Computed values

Formula	Symmetry	Case	Theory	Remark	net magnetization [Bohr magnetons per atom]
CrBr2	P42/mnm	(001) surface, 7.5 Å film	vdW-DF2	-	1.33
tetragonal Ir2NiO6	P4_2/mnm	-	DFT (LDA)	-	0.14
tetragonal Ru4FeIr4	I4/mmm	(101) face, 10.2 Å slab	DFT-PBEsol	-	0.25
trigonal Ba3MnSb2O6	P-3m1	-	DFT-PBEsol	-	0.36
Co2Ge	-	(100) film, ~7 Å thick, outermost Co replaced by Pt	DFT-HSE06	-	0.85
tetragonal MgZr3Co2	P4/mmm	(101) face, 5.9 Å slab	DFT-PBEsol	-	0.00
SrMnZrN3	P21/m	-	DFT-r2SCAN	-	0.43
orthorhombic Fe3PtNi2	Pmma	(100) face, 5.5 Å slab	BEEF-vdW	-	1.76
orthorhombic VAlF5	Immm	(001) face, 3.8 Å slab	DFT-HSE06	-	0.43
sanguite (KCuCl3)	-	(010) face, 13.7 Å slab	DFT-HSE06	not the ground state	0.20
monoclinic CrWCo10	Cm	-	DFT-r2SCAN	doubtful	1.16
K2VBr6	-	(111) film, ~12 Å thick, indexed on the ordered crystal's axes, outermost K replaced by Cs	DFT-HSE06	-	0.11
monoclinic Hf2VS4Te2	C2/m	sheet, N = 2 layers	HSE06+D3(BJ)	-	0.21
monoclinic TiZrSeO5	Pm	-	EV93	-	0.01
tetragonal Fe4CoPd2Cu	P4/mmm	-	N12	-	1.55
tetragonal NpCu2Ge2	I4/mmm	(100) face, 4.0 Å slab	DFT-PBEsol	-	0.80
orthorhombic V2MnSi6	C222	-	DFT-r2SCAN	-	0.11
RuCo2Cu4Au2	Immm	-	DFT-r2SCAN	-	0.67
orthorhombic La2Fe4AsPN2	Amm2	-	DFT-r2SCAN	-	1.25
rhombohedral SmTlSe2	R-3m	-	DFT-PBEsol	-	1.27
Hf2Zr2V3Fe3W2	R3m	-	BEEF-vdW	-	0.31
GdFeO3-type YVO3	-	(001) face, 7.8 Å slab	DFT-PBEsol	-	0.40
perovskite LaNiO3	R-3c	(11-20) face, 5.4 Å slab	HSEsol	-	0.20
orthorhombic MnFe2Ni3	Amm2	-	DFT-HSE06	-	1.96
Co4Pd	P-3m1	-	DFT (LDA)	-	1.36
tetragonal Fe6Co	I4/mmm	(110) face, 7.9 Å slab	DFT-PBEsol	-	2.40
monoclinic CaMnF6	C2/m	(010) face, 5.7 Å slab	DFT (LDA)	-	0.38
monoclinic CoCr2Se4	C2/m	(110) face, 6.8 Å slab	r2SCAN+rVV10	-	1.00
Co3B	Pnma	(100) surface, 7.6 Å film	DFT-PBEsol	-	0.89
orthorhombic FeCo2B	Pnma	(010) face, 16.3 Å slab	DFT-HSE06	-	1.54
tetragonal Ir2CoZn	I-4m2	(100) face, 5.5 Å slab	DFT-PBEsol	-	0.41
MnPt4Co3Ni	Imm2	-	DFT-HSE06	-	1.32